Formula; Symmetry; Functional; Remark; Electron effective mass [m₀]
In₂AlSb₃; Imm2, #44; AM05; doubtful: the gap is so narrow that the bands may be inverted; 0.02